{"compound": "Mo3S4Se2", "space_group": "Cm", "system": "at 6 GPa", "method": "GW (G0W0@HSE06)", "calculated E_gap [eV]": 0.98}
{"compound": "ordered Si0.75Ge0.25C", "space_group": "Amm2", "method": "r2SCAN meta-GGA", "volume per atom [Å3/atom]": 11.2}